Computed values

r2SCAN+U run on PtNiO3 (R-3) finished: density = 9.47 g/cm³, energy above competing phases = 10 meV/atom
DFT (r2SCAN) run on Ti3Te2O12 (P-31c) finished: density = 4.97 g/cm³, energy above competing phases = 48 meV/atom, cohesive energy = 5.25 eV/atom
DFT (r2SCAN) run on Y2CoIn (P4/mmm) finished: density = 6.29 g/cm³, cohesive energy = 4.24 eV/atom, states at Fermi level = 0.451 per eV per atom
DFT (r2SCAN) run on MgSi2C2 (R-3m) finished: density = 3.09 g/cm³, energy above competing phases = 89 meV/atom, cohesive energy = 5.41 eV/atom
r2SCAN+U+rVV10 run on CuN2O6 (P21/c) finished: density = 3.10 g/cm³, energy above competing phases = -74 meV/atom
DFT (r2SCAN) run on GdBi11O30CS5 (P1) finished: density = 7.60 g/cm³, energy above competing phases = 64 meV/atom, cohesive energy = 4.33 eV/atom
r2SCAN+rVV10 run on AgInS2 (Pna21) finished: density = 4.91 g/cm³, energy above competing phases = -9 meV/atom, cohesive energy = 3.55 eV/atom; vs measured: AgInS2 (chalcopyrite, I-42d): density 5 g/cm³ (low-temperature form)
DFT (PBEsol) run on ordered Ta0.5Nb0.5C (P4/nmm) finished: density = 11.27 g/cm³, energy above competing phases = 15 meV/atom, states at Fermi level = 0.34 per eV per atom
DFT (r2SCAN) run on SnAu2Ba (P63/mmc) finished: density = 9.67 g/cm³, energy above competing phases = 96 meV/atom, cohesive energy = 3.65 eV/atom, states at Fermi level = 0.40 per eV per atom
r2SCAN+rVV10 run on AlCd2LiS4 (Pmn21) finished: density = 3.62 g/cm³, cohesive energy = 3.66 eV/atom
r2SCAN+rVV10 run on VHf12Be11CsTe12 (Cm) finished: density = 7.17 g/cm³, energy above competing phases = 84 meV/atom, cohesive energy = 4.88 eV/atom, states at Fermi level = 0.23 per eV per atom
r2SCAN+U run on Y23Fe8SbO48 (P1) finished: density = 5.25 g/cm³, energy above competing phases = 31 meV/atom
r2SCAN+U+rVV10 run on Ti3Co9Si16B2O50 (P1) finished: density = 2.49 g/cm³, energy above competing phases = 130 meV/atom
DFT (LDA) run on NbGe2 (Pnma) finished: density = 8.07 g/cm³, energy above competing phases = 108 meV/atom, states at Fermi level = 0.55 per eV per atom; vs measured: NbGe2 (CrSi2 type, P6222): density 8.2 g/cm³ (x-ray density)
DFT (r2SCAN) run on Zr2Ta2C3 (C2/m) finished: density = 10.09 g/cm³, energy above competing phases = 7 meV/atom, cohesive energy = 8.03 eV/atom, states at Fermi level = 0.29 per eV per atom
DFT (r2SCAN) run on Sc4EuO6 (Cmcm) finished: density = 5.41 g/cm³, energy above competing phases = 72 meV/atom, cohesive energy = 6.65 eV/atom, states at Fermi level = 0.30 per eV per atom